Computed values

Mn3Fe (space group I4/mmm), (100) surface, 3.5 Å film / r²SCAN / net magnetic moment μ: 3.5 μB per atom
Al6IrLa (space group #123), neutral Al self-interstitial (Al_{i}), calculated in a cell of 32 atoms / HSE / density of states N(E) averaged over approximately E_F ± 0.4 eV: 0.268 states/eV per atom
Bi4Y5S(110) slab (space group #87), thickness t = 20.4 Å / r2SCAN+SOC (remark: doubtful: it includes the strain energy of another functional's geometry) / surface energy γ: 0.8 J m-2
LuRb3F6(010) slab (space group #12), thickness t = 13.1 Å / HSE / surface energy γ: 0.2 J m-2
In2Ga6P7As (space group R3m), Cd substituting for Ga (site 6 of 6), 1 in 18 / GGA-PBEsol / substitutional energy: 1.3 eV
KHS(100) slab (space group #63), thickness t = 4.6 Å / r²SCAN / valence band maximum below the vacuum level: 4.9 eV
NiCoLa (space group #187), neutral Co self-interstitial (Co_{i}), calculated in a cell of 24 atoms / HSE (remark: doubtful: the average over energy may be far from the value at the Fermi level itself, and can even change the other way) / density of states N(E) averaged over approximately E_F ± 0.4 eV: 0.404 states/eV per atom
GaCd2AgO4 (space group #121) / GGA-PBEsol (remark: without LO-TO splitting) / highest-frequency Γ mode without LO–TO splitting: 621 cm-1
Ni2Cu2ScLa (space group #164) / BEEF-vdW / density of states N(E) averaged over approximately E_F ± 0.4 eV: 0.676 states/eV per atom / ΔE_mix vs. P6/mmm LaScCu4 and P6/mmm LaScNi4: -12.91 meV/atom
Zn2AgSc (space group #225) / OFR2 (remark: doubtful: it includes the strain energy of another functional's geometry) / ΔH_f: -0.3 eV atom⁻¹
HfCu2S2Se (space group #12) / GGA-PBEsol / ΔH_f: -0.9 eV atom⁻¹
cubic perovskite TiSrO3, Rh-on-Sr substitution (Rh_{Sr}), site fraction 1/8 / HSE (remark: doubtful: the cell's symmetry or starting geometry may have kept it from a lower structure) / unit-cell edge length a: 3.886 angstrom / average bond length at the dopant site (12 nearest neighbors): 2.736 angstrom / change in average atomic volume: -0.686 %
WCaSr2N4 (space group #31), neutral Ca-on-W antisite defect (Ca_{W}), calculated in a cell of 32 atoms / HSE / computed largest gap near E_F: 1.290 eV / computed energy of the lowest unoccupied state relative to the highest occupied state: 1.290 eV / net spin magnetization integrated over the cell: 4 μB
ZnCd4Se2Te3 (space group #44) / Stillinger-Weber (force field) / bulk elastic modulus: 48 GPa
PbSr2(001) slab (space group #62), thickness t = 15.1 Å / HSE (remark: doubtful: the gap is so narrow that the bands may be crossed or inverted) / computed E_gap: 0.1 eV
rock salt ScSe (space group #225), vanadium-on-Sc substitution, site fraction 1/16 / r²SCAN / unit-cell edge length a: 5.456 angstrom / average bond length at the dopant site (6 nearest neighbors): 2.669 angstrom / change in average atomic volume: -0.285 %